Simulation summary

orthorhombic NaLi2S9 (Imm2)
functional: HSE06
calculated energy gap: 0.0 eV

Ru2RhAl3 (Cmmm)
functional: PBEsol
room-temperature resistivity: 9 μΩ·cm

cubic CaCdAgIn (F-43m)
functional: PBEsol
compression modulus: 56 GPa

triclinic CuAgS4O10 (P-1)
functional: rVV10
compression modulus: 18 GPa